DFT results

| Formula | System | Theory | Remark | Result |
|---|---|---|---|---|
| bare monoclinic HfO2(001) | ordered monolayer of the amine C12H27N (R-NH2 → RNH2*, R = dodecyl), 2.53 molecules per nm², 2 per cell | optB88-vdW on rev-vdW-DF2 geometries | this kind of calculation missed its lab check; such changes were mostly too negative; includes a rearrangement of the surface | change in work function on coating (the step in the vacuum level, with no band bending) -1.62 eV |
| bare Cu(100) | ordered monolayer of the carboxylic acid C5H10O2 (R-COOH → RCOO* + ½ H2, R = butyl), 5.26 molecules per nm², 2 per cell | rev-vdW-DF2 | this kind of calculation missed its lab check; such changes were mostly too negative | change in work function on coating -0.91 eV |